First-principles data

Compound	Space group	Case	Theory	Remark	Result
K2Ca2(CO3)3	R3	-	r2SCAN+rVV10	-	bulk modulus 53 GPa
rhombohedral In<sub>2</sub>Ti<sub>5</sub>N<sub>3</sub>(01-12) surface	R-3m	-	r2SCAN meta-GGA	-	work function 3.66 eV
monoclinic CuTi<sub>15</sub>S<sub>32</sub>	Cm	-	r2SCAN meta-GGA	-	volume 19.7 Å³ per atom
Zn3NiSn4P16O48	P1	-	r2SCAN meta-GGA	-	bulk modulus 31 GPa
wollastonite (CaSiO3)	P-1	-	derived from HSE06, and from the study of self-trapping (r2SCAN, with the carrier's self-interaction removed), with any spin-orbit correction	-	computed band gap, with any spin-orbit shift, less the depth of the self-trapped hole's level 4.09 eV
rocksalt YAs	-	He at an interstitial site	r2SCAN meta-GGA	-	change of the cell's net moment with one He atom added 0.00 μB
orthorhombic YHf<sub>4</sub>N<sub>6</sub>(130) surface	Cmcm	-	r2SCAN meta-GGA	-	work function 1.99 eV
α-LiAlO2	R-3m	(10-14) surface	r2SCAN meta-GGA	on (10−14), next to Al and O	barrier to splitting gaseous H2 in r2SCAN 0.99 eV; energy of H2's fragments side by side in r2SCAN 0.89 eV; transition-state energy for splitting H2 in r2SCAN 0.99 eV
orthorhombic La<sub>3</sub>Ni<sub>3</sub>Cu	Cmcm	-	r2SCAN meta-GGA	-	net magnetic moment 0.00 μB per atom
MgTiN2	R-3m	-	r2SCAN meta-GGA	-	bulk modulus 218 GPa
monoclinic Sc<sub>6</sub>SiS<sub>4</sub>	C2/m	-	r2SCAN meta-GGA	-	density 3.33 g/cm³; energy above competing phases 47 meV/atom; cohesive energy 5.39 eV/atom; states at Fermi level 0.48 per eV per atom
inverse spinel Zn<sub>2</sub>SnO<sub>4</sub>	Imma	-	r2SCAN meta-GGA	-	binding energy of a hydrogen-like donor 33.1 meV; orbital radius of a hydrogen-like donor 19.7 Å; static permittivity that screens a point charge 10.9
monoclinic K<sub>2</sub>Pb<sub>2</sub>Te<sub>3</sub>	C2/c	neutral Te vacancy defect	r2SCAN+rVV10	-	change of the net moment by a vacancy 0.00 μB
trigonal Y<sub>3</sub>Cu<sub>2</sub>Ga	P-3m1	-	r2SCAN+rVV10	-	bulk modulus 76 GPa
orthorhombic LaSe<sub>2</sub>S	Cmcm	-	r2SCAN+D4	-	depth of a free layer's highest filled level below the vacuum's 5.79 eV; step in the vacuum level across a free layer 0.00 eV; computed excess of a free layer's band gap over the crystal's 0.00 eV; net moment of a free layer 0 μB per nm²; exfoliation energy 18.7 meV/Å²
orthorhombic Pb<sub>2</sub>Pa<sub>2</sub>O<sub>7</sub>	Cmmm	H at an interstitial site	the study of a defect in HSE06 (with r2SCAN's lattice and size correction)	-	defect's donor level by HSE06, below the conduction-band bottom 0.50 eV; defect's acceptor level by HSE06, above the valence-band top 2.69 eV; defect's deepest level by HSE06, from the nearer band edge 0.50 eV; formation energy of interstitial H⁺ at the valence-band top, from H2 gas, by HSE06 -1.29 eV